Task: estimate the r2SCAN result for triclinic Rb2Al2O9P2 in P-1, No. 2.
Answer: formation energy -2.78 eV/atom

Task: estimate the r2SCAN result for rhombohedral Zn17AgY in R3m, No. 160.
Answer: formation energy -0.12 eV/atom

Task: estimate the r2SCAN+rVV10 result for Ca2AuBi in Fm-3m.
Answer: formation energy -0.92 eV/atom

Task: estimate the r2SCAN result for monoclinic PaBa2N3 in C2/m, No. 12.
Answer: formation energy -1.30 eV/atom

Q: What does r2SCAN give for RbFeH4 in C2/m?
A: The formation energy is -0.03 eV/atom.

Task: estimate the r2SCAN result for triclinic Ca3C3Se in P1, No. 1.
Answer: formation energy -0.76 eV/atom

Q: What does r2SCAN give for tetragonal AgPt9Ta2 in P4/mmm, No. 123?
A: The formation energy is -0.56 eV/atom.

Task: estimate the r2SCAN+rVV10 result for monoclinic CdTlKCl4 in P21/m, No. 11.
Answer: formation energy -1.57 eV/atom

Q: What does r2SCAN give for KYP4O12 in C2/c?
A: The formation energy is -2.66 eV/atom.

Q: What does r2SCAN+rVV10 give for C10H18O4 in P-1?
A: The formation energy is -0.39 eV/atom.

Q: What does r2SCAN+rVV10 give for monoclinic U2YK3S6 in C2/m, No. 12?
A: The formation energy is -1.91 eV/atom.

Q: What does r2SCAN+rVV10 give for monoclinic C5H4ClNO2 in P21/c, No. 14?
A: The formation energy is -0.15 eV/atom.

Q: What does r2SCAN give for Y8PtZn2 in C2/m?
A: The formation energy is -0.36 eV/atom.

Task: estimate the r2SCAN result for CrAl3 in Pmmn.
Answer: formation energy -0.18 eV/atom
In experiments on CrAl3 (phase not stated), the formation enthalpy is -12 kcal/mol, or -0.13 eV/atom (298 K).

Q: What does r2SCAN give for trigonal Co2ScYGe2 in P-3m1, No. 164?
A: The formation energy is -0.65 eV/atom.

Q: What does r2SCAN give for hexagonal AlCuNiHf in P63mc, No. 186?
A: The formation energy is -0.51 eV/atom.

Task: estimate the r2SCAN+rVV10 result for NbIBrCl2 in Immm.
Answer: formation energy -1.23 eV/atom

Q: What does r2SCAN+rVV10 give for LiTlIBr in P63mc?
A: The formation energy is -1.13 eV/atom.

Q: What does r2SCAN+rVV10 give for monoclinic TlFr2Br3 in C2/m, No. 12?
A: The formation energy is -1.59 eV/atom.

Task: estimate the r2SCAN result for orthorhombic Sn8NiLa4 in Pmm2, No. 25.
Answer: formation energy -0.71 eV/atom

Q: What does r2SCAN give for monoclinic Zn2Cu6Si in C2/m, No. 12?
A: The formation energy is -0.06 eV/atom.

Task: estimate the r2SCAN+rVV10 result for monoclinic Ru2I3Br3 in Pm, No. 6.
Answer: formation energy -0.27 eV/atom

Q: What does r2SCAN give for tetragonal Ni2Y5Sb in I4/mcm, No. 140?
A: The formation energy is -0.56 eV/atom.

Task: estimate the r2SCAN+rVV10 result for Cd2Sb3Br in C2/c.
Answer: formation energy -0.28 eV/atom